Simulation summary

crystal & symmetry & system & functional & result \\
\hline
In3Mg2Zr3 & C222 & - & HSE12s & calculated energy gap 0.00 eV \\
CN3Ti4 & P2/m & - & BEEF-vdW & formation enthalpy -1.32 eV/atom \\
AsGa3S2 & Immm & - & GGA-PBEsol & formation enthalpy -0.38 eV/atom \\
Zn3S2Te & P3m1 & - & PBEsol0 & calculated energy gap 1.83 eV \\
GeLi2MgS2Se2 & C2 & - & GGA-PBEsol & static dielectric constant 7.6 \\
BaC2IrRh & I-4m2 & at the lattice parameters of BaIrRhB2 & GGA-PBEsol & electron-phonon resistivity at 300 K 105.2 μΩ cm \\
B4Ir2Ta & Immm & - & HSE06 & calculated energy gap 0.00 eV \\
C2GeNb4Zn & P-6m2 & - & PET-OMat-S (machine-learned potential) & minimum optical phonon frequency ω_min at the Γ point (imaginary modes negative) 78.02 cm⁻¹ \\